Calculated properties

[HISS] diamond cubic Si [#227], gold-carbon pair (Au_Si–C_i), net spin 0 μB at charge -1 and 1 μB at charge -2 (remark: the same atoms are lower as another defect; the spin is unsure; may be a broken-symmetry spin state; such values missed their lab check): ΔE_rel at q = -1, initial geometry q = -2 = 0.12 eV, HR factor, q = -1, starting at the q = -2 geometry = 5.2, effective harmonic phonon energy of the q = -1 potential energy curve in the -1/-2 configuration coordinate diagram = 22 meV, ΔE_rel at q = -2, initial geometry q = -1 = 0.11 eV, HR factor, q = -2, starting at the q = -1 geometry = 5.0, effective harmonic phonon energy of the q = -2 potential energy curve in the -1/-2 configuration coordinate diagram = 22 meV
[rev-vdW-DF2] subsurface interstitial F under the Si/Ti-terminated Ti5Si3(0001) surface, the most weakly bound atom of an adsorbed layer of 4.2 F atoms/nm² (2 per cell), with the others left on the surface, most stable site up to 2.15 Å deep (remark: run without spin, though it may be magnetic): vibrational wavenumber of F in the frozen host (lowest of its three modes) = 228 cm^-1, vibrational wavenumber of F in the frozen host (intermediate mode of three) = 239 cm^-1, highest of three vibrational eigenfrequencies with only the F atom free to move = 310 cm^-1
[r²SCAN+rVV10//rev-vdW-DF2] reaction Rh(MeCp)(chd)* → Rh(chd)* + (MeCp)* on Rh(100), chd: 1,3-cyclohexadiene (remark: the same calculation in rev-vdW-DF2 missed its lab check; the path may rise further; only an estimate, as no saddle converged): apparent activation energy relative to the gas-phase reactant = -1.97 eV
[HSE06-D3(BJ)//r²SCAN+rVV10 with a ωB97M-V cluster correction] low quartz SiO2(10-10) with 7.6 vicinal silanols per square nanometre, etch step (*O)3Si(OH) + HF(g) + NH3(g) → (*O)3SiF + H2O(g) + NH3(g) (HF replacing OH, with NH3 as the proton's relay), 1.31 nm² cell (remark: not checked against measurements; a proton is already shared or passed in the adsorbed state): total binding energy of the two coadsorbed reactants relative to the free molecules and surface (negative if bound) = -1.62 eV
[DD-PBE0 on HSE06 geometries] wurtzite AlN [P63mc], C on N's site next to Ti on Al's site, charge +1, spin 1/2, about C3v symmetry, nucleus: C with 1 Ti at 1.97 Å and 3 Al at 1.98 Å, part of the defect and with the most spin: A_iso(¹³C) = 34.7 MHz, b(¹³C) (where A∥ = a + 2b) = 56.7 MHz, N↑ − N↓ in the atom's Voronoi cell = 0.607 electrons
[HSE06 on r²SCAN geometries] InGaZnO4 in the amorphous state, H atom (neighbours In at 1.73 Å (which has 3 O), In at 2.08 Å (5 O); nearest O at 2.40 and 2.80 Å) at an O vacancy with one H 3.5 Å away (charge -1; as H on metal; the missing O was bonded to 3 In and 1 Zn; the metals nearest to the vacant site are Zn at 1.5 Å, Zn at 1.7 Å, Zn at 1.8 Å, Zn at 2.4 Å and Zn at 3.2 Å) (remark: such values missed their lab check, which had only other elements; a learned potential made the glass; metals trap two of the electrons, and in HSE06 such forms are almost never as stable as charge +1; includes a lasting rearrangement of the glass): ²H quadrupole coupling constant C_Q = 0.076 MHz, quadrupolar asymmetry parameter η_Q = 0.08
[RPBE on rescaled rev-vdW-DF2 geometries] inward diffusion of N at the Si-terminated hexagonal MoSi2(10-11) surface, the most weakly bound atom of an adsorbed layer of 5.6 N atoms/nm² (4 per cell), with the others left on the surface, from its most stable site on the surface to that up to 2.15 Å deep (remark: not checked against measurements; the layer reconstructs the surface, and other reconstructions may be lower; metastable, as a structure with another adatom moved lies lower; a whole plane shifted sideways, so it may depend on the slab's size; a lower route may have been missed; the saddle leads to a state with another adatom moved): ZPE-uncorrected overall barrier = 1.00 eV
[HSE06 ΔSCF on r²SCAN+rVV10 geometries] Ge(100)-(2×1):H with H–Ge–Ge–H dimers, N atom (in C6H18N3Ti; bonded to 2 C and Ti; one of 3 alike) of the adsorbed product of the step Ge-H* + Ti(NMe2)4 → Ge-Ti(NMe2)3* + HNMe2, coverage 0.78 per nm² (remark: not checked against measurements; the product may have lower forms): N 1s binding energy shift relative to N bonded to 2 C and Ti in gas-phase TDMAT = 0.03 eV
[rev-vdW-DF2] clean Mo(110), band of the C-N stretch of NH bonded to C and two Mo (mixed with the bend of CH bonded to two C and two Mo; one mode per cell) at the reacting site after the step aniline → NHPh* + H* (aniline dissociates at a bond to H), 1.1 nm² cell (remark: not checked against measurements; the product may have lower forms): absolute IR intensity A per cell (E-field perpendicular to the surface) = 0.2 km/mol
[r²SCAN with semicore states] amorphous oxide of In and Ga in the atomic ratio 1:1, O atom (bonded to 3 In and 1 Ga at 1.99 to 2.26 Å) (the higher in coupling of 2 such), defect-free, quenched sample 6 (remark: such values missed their lab check; a learned potential made the glass): C_Q (e²qQ/h) of ¹⁷O = 1.43 MHz
[HSE06 ΔSCF on r²SCAN+rVV10 geometries] aminated monoclinic HfO2(001), with 3.8 bridging NH2 and 3.8 bridging OH per nm², Cl atom (bonded to Hf of the surface; accepting an H bond from N) of reacted Cl2 (split into Cl (on Hf) and Cl (on N)), coverage 0.95 per nm² (remark: its lab check passed, but had no case like this; the surface is metastable, as it has a lower form; other products may be lower): Cl 2p3/2 BE (vs. E_vac of the adsorbate-free surface, one-point calibration to experiment) = 202.16 eV
[HISS] interstitial oxygen in amorphous indium gallium zinc oxide (In:Ga:Zn = 2:3:1), at a site where it rests at charge 0 as a peroxide ion, with O bonded to Ga at 1.97 Å, In at 2.33 Å, In at 2.57 Å, and O bonded to In at 2.28 Å, In at 2.43 Å (remark: a learned potential made the glass; not checked against measurements, and a related check on crystals missed; a single hole may be bound too weakly; one site in one model): transition level ε(0/-1) measured down from the CBM = 1.52 eV, transition level ε(-1/-2) measured down from the CBM = 1.77 eV, transition level ε(0/-1) measured from the VBM = 2.26 eV, transition level ε(-1/-2) measured from the VBM = 2.02 eV
[r²SCAN+rVV10 on rescaled rev-vdW-DF2 geometries] diffusion of subsurface H toward the Si-terminated ZrSi2(021) surface, axes c < a < b, the most weakly bound atom of an adsorbed layer of 9.8 H atoms/nm² (6 per cell), with the others left on the surface, from its most stable site up to 2.58 Å deep to that on the surface (remark: not checked against measurements): ZPE-uncorrected overall barrier = 0.24 eV
[HSE06-D3//r²SCAN+rVV10] Hf(NEtMe)4 adsorbed on hydroxylated rutile SnO2(110), with 4.7 terminal OH and 4.7 bridging OH per nm², coverage 0.58 per nm², reacted: HfC12H33N4 (with H from the surface, on O) (remark: not checked against measurements; depends on the slab's thickness; other products may be lower): ΔE_ads, reactive, from the gas phase (exothermic < 0) = -2.30 eV
[rev-vdW-DF2//r²SCAN+rVV10] bare W(110), reaction CCTBA → CO* + C11H10Co2O5* (dissociative adsorption), 1.13 nm² cell (remark: not checked against measurements; a bond of the adsorbed molecule has already changed): energy of adsorption before reaction, with negative values for bound states = -7.70 eV
[DD-r²SCAN] rutile GeO2 [P42/mnm], Rh on Ge's site, in its lowest form at each charge (remark: the supercell may bias an open shell's anisotropy; not checked against measurements): lowest principal value of the elastic dipole tensor for q = +1, E_F = E_VBM (positive = expansive) = 3.8 eV, elastic dipole tensor, middle principal component, q = +1, E_F at VBM, positive if the defect expands the lattice = 6.0 eV, elastic dipole tensor, max. principal value (q = +1, E_F at VBM, > 0 for expansion) = 10.1 eV
[transition-state theory on rev-vdW-DF2//r²SCAN+rVV10] β-Si3N4(0001) with NH2 at 6.0 × 10¹⁴ cm⁻² and NH at 6.0 × 10¹⁴ cm⁻², reaction N-H* + GeMe4 → N-GeMe3* + CH4 (first ligand exchange), 1.50 nm² cell (remark: r2SCAN+rVV10 missed its lab check on barriers): base-10 logarithm of the forward reaction rate constant (s⁻¹) from the adsorbed complex at 100 °C = -19.4, base-10 logarithm of the forward reaction rate constant (s⁻¹) from the adsorbed complex at 200 °C = -12.8, base-10 logarithm of the forward reaction rate constant (s⁻¹) from the adsorbed complex at 300 °C = -8.4, base-10 logarithm of the forward reaction rate constant (s⁻¹) from the adsorbed complex at 400 °C = -5.4
[r²SCAN with a full core hole] amorphous oxide of In and Ga in the atomic ratio 1:5, O atom (neighbours Ga at 1.87 Å (which has 4 O), Ga at 1.88 Å (4 O), Ga at 1.90 Å (4 O)), defect-free, quenched sample 3, rearranged to a lower form, 1 eV broadening, energy scale calibrated to ZnO's measured peak (remark: not checked against measurements; a learned potential made the glass): maximum cross-section σ_max of the 1st of 3 O K-edge absorption peaks = 1.15 Mb, maximum cross-section σ_max of O K-edge absorption peak 2 of 3 = 1.14 Mb, photoabsorption cross-section σ at the 3rd of 3 O K-edge peaks = 1.08 Mb
[r²SCAN+rVV10 with HSE06 band edges] stibnite Sb2S3 [Pnma], Pb on Sb's site, on the 4c site with 6 S neighbours at a mean 2.84 Å (remark: spin-orbit coupling matters here, and is left out; this method missed its lab check): transition level ε(+1/-1) measured from the VBM = 0.40 eV, transition level ε(+1/-1) measured down from the CBM = 1.43 eV
[rev-vdW-DF2] Ru substituting for Cu at the coincidence interface of Al-terminated θ-CuAl2(001) with two sheets of graphene, one solute atom per 1.08 nm², matched at 3:20 surface cells, rotated by 15°, graphene strained by 3.5% and -0.4% (remark: not checked against measurements; an idealized interface, with no sites tried inside the graphene): segregation energy at the most stable site, relative to a substitutional site in bulk CuAl2 (negative = favorable segregation) = -0.19 eV
[HISS] interstitial H near the interface of amorphous Al2O3 on bixbyite In2O3(001), 4.9 Å into the amorphous Al2O3 from interface 2, bonded to 1 O at charge +1, bonded to 2 Al at charge -1 (remark: one site in one model; its depth differs with its charge; the same calculation in HSE06 missed its lab check): U_eff = E(q+1) + E(q−1) − 2E(q) at q = 0 = -3.27 eV
[HSE06 on r²SCAN geometries] In2O3 in the amorphous state, O atom (bonded to 4 In; 2.87 Å from the defect) at interstitial H (charge -1; as H on metal; nearest metals In at 2.1 Å, In at 2.2 Å, In at 2.4 Å, In at 2.5 Å and In at 3.2 Å) (remark: such values missed their lab check; a learned potential made the glass; usually not the lowest form at this charge; includes a lasting rearrangement of the glass): C_Q (e²qQ/h) of ¹⁷O = -3.29 MHz
[rev-vdW-DF2] surface reaction CH3C(CH)NC(CH2)NC(CH2)CH2* → CH3C(C)NC(CH2)NC(CH2)CH2* + H* over η2-CuAl(001) (Al/Cu termination, b < c < a setting) (remark: not checked against measurements): reaction energy at infinite separation of the adsorbed species = 0.56 eV
[optB88-vdW//rev-vdW-DF2] SiH2I2(ads) → SiH2I(ads) + I(ads) over EtCp-precovered (1.9 per nm²) Ni/Si-terminated NiSi(111), 1.54 nm² cell (remark: not checked against measurements): reaction energy at infinite separation of the adsorbed species = -1.53 eV
[HSE06 (relaxed in HSE06)] interstitial hydrogen in amorphous indium tungsten zinc oxide (In:W:Zn = 3:1:2), mean over sites (remark: a learned potential made the glass; not checked against measurements; the RPA puts such levels lower in energy; single trapped electrons weren't searched, and may be lower in hybrids): transition level ε(+1/-1) measured down from the CBM = -0.01 eV, (+1/-1) charge transition level below the conduction band minimum, after any downhill hop in each charge state = 0.00 eV, E_CBM − ε(+1/-1) (hydride only for q = -1) = -0.32 eV
[DD-r²SCAN] wurtzite ZnO, sodium-sulfur pair (Na_Zn–S_O), in its lowest form at each charge (remark: not checked against measurements): transition level ε(+3/+1) measured from the VBM = 1.12 eV, pressure coefficient of the (+3/+1) charge transition level with respect to the valence band edge = -28 meV/GPa, pressure dependence of the (+3/+1) level depth below E_C, d(E_C − E_T)/dP = 43 meV/GPa
[ωB97M-V/SMD//B3LYP-D4] Ga–O bond-breaking reaction with two HF in aqueous etching of Ga2O3, modeled by the Ga(OH)2(H2O)-OGa(OH)2(H2O) cluster, 3 further explicit waters, etchant at 1 mol/L, its parts already together, a path on which the metal first binds the new group (remark: this method missed its lab check; the change with temperature is unreliable; the metal has fewer neighbors than in many solids, so may react far more easily than its film; the metal may hold too few waters; ωB97M-V's barriers on metals are below measured ones; forms with a further bridge, which can be much lower, were left out): Gibbs energy of activation at 80 °C taken as the largest increase from the reactants or any preceding minimum = 39.7 kJ mol⁻¹, decadic logarithm of the Eyring–Polanyi rate per bond in s⁻¹ at 80 °C with the pre-formed etchant complex at 1 mol dm⁻³ = 7.0
[RPBE//rev-vdW-DF2] H atom transfer from adsorbed CH3CCH to the Al-terminated NiAl(100) surface, leaving CH3CC*: activation energy from the adsorbed reactant = 1.40 eV, apparent activation energy relative to the gas-phase reactant = -0.75 eV
[PBE0-D3(BJ)//ωB97X-D3(BJ)] the gas-phase dissociative electron attachment e⁻ + Ni(dmae)2 → Ni(dmae)⁻ + dmae, dmae: 2-dimethylaminoethoxo (remark: not checked against measurements; a ground state's spin is unsure): thermodynamic threshold energy at 0 K = 3.82 eV
[r2SCAN meta-GGA] 4H-SiC [#186], fluorine-magnesium pair (F_C–Mg_Si), 4H polytype, charge -1, on the C site with 4 Si at 1.89 Å and the Si site with 4 C at 1.89 to 1.90 Å, atom: C with 3 Si at 1.81 to 1.82 Å and 1 Mg at 2.06 Å, 2.1 Å from the defect: ground-state partial charge on carbon from Bader analysis = -2.75 e, C Bader charge variation ΔQ with respect to the perfect lattice = -0.02 e
[LAK with a full core hole on r²SCAN geometries] amorphous In-Ga-Zn oxide (In:Ga:Zn = 1:3:6), O atom (neighbours Zn at 1.91 Å (which has 4 O), In at 2.09 Å (5 O), In at 2.10 Å (5 O); 1.72 Å from the defect) at an O vacancy (charge +2; the missing O was bonded to 3 In and 1 Zn; nearest metals Zn at 2.4 Å, In at 2.4 Å, In at 2.5 Å, In at 2.7 Å and In at 2.9 Å), 1 eV broadening, energy scale calibrated to ZnO's measured peak (remark: not checked against measurements; a learned potential made the glass; includes a lasting rearrangement of the glass): maximum cross-section σ_max of the 1st of 2 O K-edge absorption peaks = 1.15 Mb, maximum cross-section σ_max of O K-edge absorption peak 2 of 2 = 0.57 Mb
[binary-encounter-Bethe (BEB) theory on G0W0 levels//ωB97X-D3(BJ)] gaseous SiOCl(OH), name: chloro(hydroxo)oxosilicon (remark: not checked against measurements): k_iz (Maxwellian, T_e = 2 eV) = 1.1e-16 m³/s, k_iz (Maxwellian, T_e = 3 eV) = 1.2e-15 m³/s, k_iz (Maxwellian, T_e = 5 eV) = 9.3e-15 m³/s, k_iz (Maxwellian, T_e = 10 eV) = 5.6e-14 m³/s